Simulation summary

crystal & space group & theory & remark & E_mix (ref. AgZn and CdZn, both Pm-3m) [meV per atom] \\
\hline
cubic CdAgZn2 & Fm-3m, cubic & vdW-DF2 & doubtful: it includes the strain energy of another functional's geometry & 13.73 \\